Computed values

DFT (PBEsol) run on cubic cobalt aluminide in Pm-3m, isolated 0.71 nm thick (100) slab, 5-atomic-layer slab, Al termination on both surfaces, 300 K, current ∥ [011] (remark: not checked against measurements) finished: ballistic-limit G/W = 7.37 G₀/nm, ballistic Landauer conductance per cross-sectional area G/A = 0.809 ×10¹⁵ S/m², (G_bal/A)/(G_bal/A)_bulk = 1.86, σ/σ_bulk (same constant τ) = 1.70, percentage of ballistic conductance carried by majority-spin electrons = 75 %
r2SCAN+rVV10//rev-vdW-DF2 run on dissociation of adsorbed CH2 into adsorbed CH and H on Mo(321) (remark: the same calculation in rev-vdW-DF2 missed its lab check) finished: forward barrier E_a,fwd, referenced to the adsorbed reactant = 0.40 eV